Simulation summary

low quartz (SiO<sub>2</sub>), silicon vacancy neighboring a fluorine-on-oxygen substitution, charge 0, spin 1/2, about C1 symmetry, nucleus: O with 1 Si at 1.65 Å, with the most spin by DD-PBE0 on HSE06 geometries => Fermi contact hyperfine coupling a<sub>iso</sub> of ¹⁷O -48.2 MHz, anisotropic ¹⁷O hyperfine coupling constant b (A∥ = a + 2b) -137 MHz, e²qQ/h for ¹⁷O -15.9 MHz, spin density integrated over the atom's Voronoi cell 0.944 electrons
monoclinic HfO2 (P21/c), Al on Hf's site next to F on O's site, charge +1, spin 1/2, on the O site with 3 Hf at a mean 2.08 Å, about C1 symmetry, nucleus: O with 1 Al at 1.94 Å and 3 Hf at 2.23 to 2.67 Å, 2.4 Å from the atom with the most spin by r2SCAN on HSE06 geometries (remark: a lower, rearranged state exists; in a test radical the isotropic part was over 25% off the all-electron value) => Fermi contact hyperfine coupling a<sub>iso</sub> of ¹⁷O -37.7 MHz, anisotropic ¹⁷O hyperfine coupling constant b (A∥ = a + 2b) -30.8 MHz
α-Al<sub>2</sub>O<sub>3</sub> (#167), fluorine-on-oxygen substitution, charge 0, spin 1/2, about C2 symmetry, nucleus: O with 4 Al at 1.87 to 1.99 Å, 1.89 Å from the atom with the most spin, mean of 2 alike by HSE06 (remark: this charge is never the stable one) => Fermi contact hyperfine coupling a<sub>iso</sub> of ¹⁷O -52.3 MHz, anisotropic ¹⁷O hyperfine coupling constant b (A∥ = a + 2b) -2.47 MHz, e²qQ/h for ¹⁷O 2.77 MHz, EFG asymmetry parameter η 0.36, spin density integrated over the atom's Voronoi cell 0.023 electrons, site-projected net spin of s character (PAW sphere) 0.005 electrons
baddeleyite (ZrO<sub>2</sub>), germanium-on-zirconium substitution, charge -1, spin 1/2, about C1 symmetry, nucleus: O with 1 Ge at 1.87 Å and 2 Zr at 2.11 to 2.12 Å, 1.87 Å from the atom with the most spin by HSE06 (remark: this charge is never the stable one) => Fermi contact hyperfine coupling a<sub>iso</sub> of ¹⁷O -21.7 MHz, anisotropic ¹⁷O hyperfine coupling constant b (A∥ = a + 2b) -10.0 MHz, e²qQ/h for ¹⁷O -3.18 MHz, EFG asymmetry parameter η 0.68, spin density integrated over the atom's Voronoi cell 0.058 electrons, site-projected net spin of s character (PAW sphere) 0.003 electrons